Crystal, Symmetry, Theory, Result
MnFe6B2, "Immm, orthorhombic", DFT (r2SCAN), mean Bader basin volume V_Bader of Mn 11.0 Å3; mean Bader basin volume V_Bader of Fe 10.9 Å3; mean Bader basin volume V_Bader of B 8.6 Å3
Ce3GeO8, I-42m, DFT (r2SCAN), electron DOS mass mde 48 m0; NC (300 K) 8.3e+21 cm⁻³; splitting between the lowest and second-lowest conduction bands 0.00 eV; effective hole mass 2.4 m0; valence band DOS mass 6.8 m0; effective density of states in the valence band at room temperature 4.4e+20 cm⁻³
SrPd2Si2, P4/nmm, DFT (r2SCAN), "ħω_p (intraband, unscreened) 5.19 eV; lowest principal unscreened plasma frequency 3.53 eV; energy of the lowest-lying plasmon 14.87 eV; plasmonic quality factor −ε1/ε2 at 633 nm 1.2; solar-weighted absorptance of an optically thick sample 31 %; VLT (10 nm film) 43 %"
Sc2Zr3C4, "C2/m, monoclinic", DFT (r2SCAN), magnetic moment 0.06 μB per atom